Simulation summary

At the PET-OMat-S (machine-learned potential) level, MoWAl in Cmcm (remark: without LO-TO splitting) shows an ω_max(Γ) of 341 1/cm. According to DFT-PBEsol, NaLuPo₂ in R3̄m (ε = +2.4% along [112̄0], all other strain components zero) (remark: without LO-TO splitting) has an ω_max(Γ) of 143 1/cm. At the DFT-PBEsol level, SbNbO₄ in Cmc2₁ (remark: without LO-TO splitting) shows an ω_max(Γ) of 873 1/cm. At the HSE06+D3(BJ) level, ordered InSe₀.₇₅S₀.₂₅ in R3m (uniaxially strained by -0.5% along [112̄0]) (remark: without LO-TO splitting) shows an ω_max(Γ) of 278 1/cm. According to DFT-PBEsol, MgZn4S4Te in R3m (remark: without LO-TO splitting) has an ω_max(Γ) of 374 1/cm. At the SevenNet-l3i5 (machine-learned potential) level, ZnSc₂O in R3m (constrained to the MgSc₂O lattice) (remark: without LO-TO splitting) shows an ω_max(Γ) of 479 1/cm. According to PET-OMAD-S (machine-learned potential), Na₂PtP₂ in Cmcm (remark: without LO-TO splitting) has an ω_max(Γ) of 457 1/cm. At the DFT-HSE06 level, NaYW₂O₈ in I4̄ (constrained to the NaBiW₂O₈ lattice) (remark: without LO-TO splitting) shows an ω_max(Γ) of 941 1/cm. At the DFT (LDA) level, Ga₂AlBAs₄ in P4̄2m (remark: without LO-TO splitting) shows an ω_max(Γ) of 540 1/cm. At the DFT-r2SCAN level, SrCaAg2Au2Si4 in C222 (remark: without LO-TO splitting) shows an ω_max(Γ) of 427 1/cm. According to DFT-r2SCAN, MgCd₄SeTe₄ in Imm2 (remark: without LO-TO splitting) has an ω_max(Γ) of 266 1/cm. At the PET-MAD-S 1.6 (machine-learned potential) level, Ga₃Al₄P₆As in R3m (remark: without LO-TO splitting) shows an ω_max(Γ) of 469 1/cm. According to DFT-r2SCAN, CsCaTlF₄ in I4mm (remark: without LO-TO splitting) has an ω_max(Γ) of 421 1/cm. According to DFT-HSE06, Hf₂Si in I4/mcm (remark: without LO-TO splitting) has an ω_max(Γ) of 347 1/cm. According to DFT-PBEsol, Mg3CdS4 in P-43m (-1.5% uniaxial strain along [001]) (remark: without LO-TO splitting) has an ω_max(Γ) of 343 1/cm. At the PET-OMAD-S (machine-learned potential) level, Ca₄Ag in I4/m (remark: without LO-TO splitting) shows an ω_max(Γ) of 186 1/cm.